Pd8AgGe2 (space group Immm)
functional: r2SCAN
mean Bader basin volume (Pd): 16.0 Å³
mean Bader basin volume (Ag): 14.9 Å³
mean Bader basin volume (Ge): 12.8 Å³

Na3WO4F (space group Pnma)
functional: r2SCAN
mean Bader basin volume (Na): 8.5 Å³
mean Bader basin volume (W): 12.2 Å³
mean Bader basin volume (O): 20.2 Å³
mean Bader basin volume (F): 14.9 Å³

bridgmanite (magnesium metasilicate)
functional: r2SCAN
mean Bader basin volume (Mg): 4.5 Å³
mean Bader basin volume (Si): 2.5 Å³
mean Bader basin volume (O): 11.2 Å³

monoclinic Ca<sub>5</sub>MnP<sub>4</sub> (space group Cm)
functional: r2SCAN
mean Bader basin volume (Ca): 14.9 Å³
mean Bader basin volume (Mn): 15.1 Å³
mean Bader basin volume (P): 38.2 Å³